1. Cs2SnTeO6 in R3: LDA (remark: doubtful: it includes the strain energy of another functional's geometry) formation enthalpy -1.82 eV atom⁻¹
2. SnZnSe2 in R3m: LDA theoretical VBM–CBM gap 0.53 eV
3. Sc2HfRh2 in P-3m1: N12-SX density of electronic states g(E) within roughly 0.2 eV on either side of the Fermi level 0.487 states/eV per atom
4. NaTlBa2Br6 in R3: HSE06+BSE exciton binding energy (lowest direct state) 0.935 eV, lowest dipole-allowed exciton energy 4.076 eV, real part of the complex refractive index at 589 nm with excitonic effects 2.039